DFT results

According to PBEsol, the (11$\bar{2}$0) face of HfSiC$_{2}$ in R3m, no. 160 (t$_{film}$ = 8.3 Å) has an IP of 3.80 eV.
At the HSE06@PBE level, the (010) face of aluminum niobate (AlNbO$_{4}$) in Cmmm, no. 65 (t$_{film}$ = 9.7 Å) shows an electron affinity (EA) of 4.75 eV.
At the r2SCAN level, the Ge$_\text{P}$ defect in Al$_{3}$PAs$_{2}$ in P3m1, no. 156 (1 in every 4 substituted) (remark: doubtful) shows a net magnetic moment of the simulation cell (spin only) of 0.445 μB and a largest local magnetic moment (spin contribution) of 0.058 μB.
At the LDA level, NiAs-type titanium monosulfide shows an average DOS within approximately ±0.4 eV of the Fermi level of 0.549 states/eV per atom.
At the PBE level, GaAl in Aem2, no. 39 shows an a-axis length of 4.577 Å, a unit-cell edge length b of 4.473 Å, a c-axis lattice parameter of 7.832 Å, a ρ of 4.007 g/cm³, an avg. NN distance r$_{NN}$ of 2.535 Å and an average distance from Al to its 7 nearest neighbors of 2.717 Å.
According to PBE, the (100) face of WPt$_{3}$ in I4/mmm, no. 139 (t$_{film}$ = 3.9 Å) has a γ$_{surf}$ of 2.02 J m-2.
According to r2SCAN, the (110) face of zinc-blende silicon carbide (H-terminated 15.5 Å slab) has an IP of 5.25 eV.
According to PET-OMat-S (machine-learned potential), Nb6CN2 in P-31m has a K$_{0}$ of 232 GPa.
At the HSE06@PBE level, the (0001) face of corundum-type indium oxide (t$_{film}$ = 7.3 Å) shows a calculated band gap E$_{g}$ of 3.01 eV. In the lab, bulk In2O3 (corundum (α), R-3c) shows an optical gap of 3.7 eV.
At the r2SCAN+rVV10 level, the Sb$_\text{S}$ defect (site 2 of 2) in In$_{2}$SeS in Pm, no. 6 (1 in every 8 substituted) (remark: doubtful: it includes the strain energy of another functional's geometry) shows a substitution energy of 2.18 eV.
According to PBE, WMoIn$_{2}$As$_{2}$ in C2/m, no. 12 has an average DOS within approximately ±0.2 eV of the Fermi level of 0.715 states/eV per atom.
According to HSE06, Na3LiAl4O8 in C2 has a calculated max. energy gap near E$_{F}$ of 5.660 eV and a calculated HOMO-LUMO gap of 5.660 eV.
According to MACE-MPA-0+D3(BJ) (machine-learned potential), Hf$_{2}$Sn$_{2}$Se$_{7}$S in Cm, no. 8 has an atomic volume of 25.2 A^3/atom.
At the revPBE level, FeCoO$_{2}$ in P4/mmm, no. 123 (remark: not the ground state; doubtful: it includes the strain energy of another functional's geometry) shows a ΔH$_{f}$ of -0.70 eV per atom.
According to PBE, the (110) surface of ScInN2 in P4/mmm (6.8 Å film) (remark: doubtful: it includes the strain energy of another functional's geometry) has a γ$_{surf}$ of 0.83 J m-2.
According to PBEsol, the (110) face of Heusler TiCo$_{2}$Sn in Fm$\bar{3}$m, no. 225 (t$_{film}$ = 8.5 Å) has a γ$_{surf}$ of 1.81 J m-2.